regular O atom near the interface of SiO2 on Si0.5Ge0.5(001) strained to Si, 0.3 Å into the Si0.5Ge0.5 from interface 1, total charge +1, reaction: H in a bond of the channel → H on the interface's O
functional: r2SCAN + transition-state theory with a kT/h prefactor
remark: one path at one site in one model; more than one step, with one saddle converged; not checked against measurements
log10 kf (kf in s⁻¹, ZPE-corrected) at 125 °C: -7.3
log10 kf (kf in s⁻¹, ZPE-corrected) at 400 °C: 1.2
zero-point-corrected log10 of the reverse reaction rate in s⁻¹ at 125 °C: -2.4
zero-point-corrected log10 of the reverse reaction rate in s⁻¹ at 400 °C: 4.1